Task: estimate the DFT-PBE result for a selenium-for-nitrogen substitution in cubic AlN (space group F-43m) (1 out of 27) (remark: doubtful).
Answer: net spin moment of the cell 0.407 μB and largest spin moment on one atom 0.002 μB